Simulation summary

Compound, System, Functional, Remark, net Cu loading per cycle at T = 100 °C [atoms/nm²], net Cu loading per cycle at T = 400 °C [atoms/nm²]
"thermal ALD of Cu on Cu(111) from Cu(P(CH3)3)(acac), then O2, then NH3", "doses: 10 Pa for 2 s then 100 Pa for 10 s then 100 Pa for 10 s, with 5 s purges, acac: acetylacetonate", a mean-field microkinetic model on optB88-vdW//rev-vdW-DF2 (worse than guessing on published processes), "this model missed its lab check; the model has no sink for the precursor's carbon, so any that stays limits growth; saturation is unsure, as dense layers rebuild the surface; unlimited, CVD-like growth from an endless supply of gas, with solid C favoured", 8000, 660